DFT results

## SiMe4 adsorbed on fluorinated α-Al2O3(0001), with 15.3 bridging F per nm², intact molecule, surface coverage 0.73 nm^-2
r2SCAN+rVV10 results
remark: not checked against measurements
adsorption energy (negative if bound): -0.28 eV

## Mo((CH3)3CN)2(N(CH3)2)2 adsorbed on Mo(110) precovered with 24.0 B per nm², 1.75 nm² surface supercell
optB88-vdW//rev-vdW-DF2 results
remark: the same calculation in rev-vdW-DF2 missed its lab check on clean surfaces; the search may have missed a lower arrangement of the layer
adsorption energy (negative if bound): -4.10 eV

## SiH3(NMe2) adsorbed on 4H-SiC(0001), with one H on each top Si atom, intact molecule, surface coverage 1.02 nm^-2
ωB97M-V//r2SCAN+rVV10 results
remark: not checked against measurements
adsorption energy (negative if bound): -0.43 eV

## SiH3Cl adsorbed on Si-terminated tetragonal MoSi2(112) precovered with 19.4 Mo per nm², 1.24 nm² cell
rev-vdW-DF2 results
remark: this method missed its lab check on clean surfaces; an adsorbed state may be short-lived; it may split as it lands
adsorption energy (negative if bound): -0.92 eV

## SiMe3Cl adsorbed on amorphous HfO2 with 6.7 OH per nm², intact molecule, surface coverage 0.84 nm^-2
RPA+rSE@PBEsol//r2SCAN+rVV10 results
remark: not checked against measurements; one small patch, and a learned potential made the glass
adsorption energy (negative if bound): -0.83 eV

## SiMe3Cl adsorbed on amorphous SiO2 with 4.1 OH per nm², intact molecule, surface coverage 0.69 nm^-2
RPA+rSE@PBEsol//r2SCAN+rVV10 results
remark: not checked against measurements; one small patch, and a learned potential made the glass; the surface is metastable, as it has a lower form
adsorption energy (negative if bound): -0.78 eV

## acetylacetone (enol) adsorbed on Si(111), with one H on each top Si atom, intact molecule, surface coverage 0.87 nm^-2
RPA+rSE@PBEsol//r2SCAN+rVV10 results
remark: not checked against measurements; at best metastable, as a reacted form is lower in r2SCAN+rVV10
adsorption energy (negative if bound): -0.35 eV

## SiHI$_3$ adsorbed on the (111) facet of CoSi$_2$ with Si as the terminating layer
RPBE//rev-vdW-DF2 results
remark: the same calculation in rev-vdW-DF2 missed its lab check
adsorption energy (negative if bound): 0.31 eV
formation energy (against HI(g), SiH4(g) and H2(g)): -1.49 eV

## HI adsorbed on the Al-terminated θ-CuAl$_2$(001) surface
optB88-vdW//rev-vdW-DF2 results
remark: the same calculation in rev-vdW-DF2 missed its lab check; some starts fell apart, so it may be short-lived
adsorption energy (negative if bound): -0.36 eV

## HF adsorbed on fluorinated anatase TiO2(001), with 4.7 terminal F per nm², coverage 0.78 per nm², intact
RPBE-D3//r2SCAN+rVV10 results
remark: not checked against measurements; the real surface's reconstruction is left out
adsorption energy (negative if bound): -0.21 eV

## NH$_2$ on bare, buckled-dimer Si$_{0.5}$Ge$_{0.5}$(100) with p(2×2) periodicity, intact molecule, surface coverage 0.82 nm^-2
HSE06-D3//r2SCAN+rVV10 results
remark: the same calculation in r2SCAN+rVV10 missed its lab check; one random arrangement of the alloy
adsorption energy (negative if bound): -3.58 eV

## Hacac adsorbed on Al-terminated RuAl(100), Hacac: acetylacetone (enol)
optB88-vdW//rev-vdW-DF2 results
remark: the same calculation in rev-vdW-DF2 missed its lab check; some starts fell apart, so it may be short-lived
adsorption energy (negative if bound): -2.78 eV
formation energy (against CH4(g), H2O(g) and H2(g)): 2.44 eV

## SiMe2(NMe2)2 adsorbed on bare Cu2O(111), intact molecule, surface coverage 0.81 nm^-2
RPBE-D3//r2SCAN+rVV10 results
remark: not checked against measurements; the surface is metastable, as it has a lower form
adsorption energy (negative if bound): -2.07 eV

## atomic H adsorbed on Ge(111), with one H on each top Ge atom, coverage of 0.80 nm⁻²
ωB97M-V//r2SCAN+rVV10 results
remark: not checked against measurements; at best metastable, as a reacted form is lower in r2SCAN+rVV10; a bond of the surface opens
adsorption energy (negative if bound): -0.79 eV
adsorption energy (against half a free H2 molecule): 1.56 eV

## HfCl4 adsorbed on amorphous Si3N4 with 4.3 F and 4.3 NH per nm², coverage 0.86 per nm², intact
RPA+rSE@PBEsol//r2SCAN+rVV10 results
remark: not checked against measurements; one small patch, and a learned potential made the glass; the surface is metastable, as it has a lower form
adsorption energy (negative if bound): -1.00 eV

## TiCl$_4$ on the Ru(0001) surface covered by one monolayer of H occupying fcc threefold hollows, intact molecule, surface coverage 0.99 nm^-2
RPA@PBEsol//r2SCAN+rVV10 results
remark: not checked against measurements
adsorption energy (negative if bound): -0.40 eV

## F(ads) on Rh(111) predosed with B to 23.8 atoms per nm², 1.01 nm² surface supercell
optB88-vdW//rev-vdW-DF2 results
remark: the same calculation in rev-vdW-DF2 missed its lab check on clean surfaces; the surface itself rearranges; the layer has a lower arrangement that the search missed
adsorption energy (negative if bound): -6.05 eV
change in adsorption energy from the clean surface (positive if weaker): -2.30 eV

## SiH$_2$Cl$_2$ on clean α-MoO$_3$(010), intact molecule, surface coverage 0.77 nm^-2
ωB97M-V//r2SCAN+rVV10 results
remark: not checked against measurements; at best metastable, as a reacted form is lower in r2SCAN+rVV10
adsorption energy (negative if bound): -0.32 eV

## clean monoclinic ZrO$_2$($\bar{1}$11) substrate after ClF$_3$ adsorption, intact molecule, surface coverage 0.75 nm^-2
RPBE-D3//r2SCAN+rVV10 results
remark: not checked against measurements; at best metastable, as a reacted form is lower in r2SCAN+rVV10
adsorption energy (negative if bound): -1.35 eV

## Al(N(CH3)2)3 adsorbed on Al/Rh-terminated RhAl(110) precovered with 12.4 F per nm², 1.77 nm² surface supercell
r2SCAN+rVV10//rev-vdW-DF2 results
remark: the same calculation in rev-vdW-DF2 missed its lab check on clean surfaces; the surface itself rearranges; the layer rearranges into a higher form than its reference, and a lower one may exist; an adsorbed state may be short-lived; the layer has a lower arrangement that the search missed; may include a further rebuilding of the surface
adsorption energy (negative if bound): -2.95 eV

## SiClI$_3$ on the mixed nickel/silicon-terminated NiSi (111) surface
RPBE//rev-vdW-DF2 results
remark: the same calculation in rev-vdW-DF2 missed its lab check
adsorption energy (negative if bound): 0.30 eV
formation energy (against HCl(g), SiH4(g), HI(g) and H2(g)): -2.10 eV

## N2O adsorbed on amorphous InGaZnO4 with 6.9 OH per nm², coverage 0.86 per nm², intact
RPBE-D3//r2SCAN+rVV10 results
remark: not checked against measurements; one small patch, and a learned potential made the glass; the surface is metastable, as it has a lower form
adsorption energy (negative if bound): -0.27 eV

## HfCl4 adsorbed on GaN(10-10), with one OH on each top Ga and one H on each top N, coverage 1.01 per nm², intact
HSE06-D3//r2SCAN+rVV10 results
remark: not checked against measurements
adsorption energy (negative if bound): -2.66 eV

## O$_2$ adsorbed on the fluorinated wurtzite ZnO(10$\bar{1}$0) surface with a surface F density of 11.9 nm⁻², intact molecule, surface coverage 0.75 nm^-2
RPBE-D3//r2SCAN+rVV10 results
remark: not checked against measurements; the surface is metastable, as it has a lower form
adsorption energy (negative if bound): -0.11 eV